First-principles data

With DFT (r2SCAN), we obtain for Mg on W's site in amorphous WSi2 (mean over sites) (remark: not checked against measurements; a learned potential made the glass; only 2 sites gave a value; sites were chosen for an easy hop of the host's atom) an excess activation energy of vacancy-mediated hopping over W's own (hop barrier difference less vacancy binding) of -2.08 eV.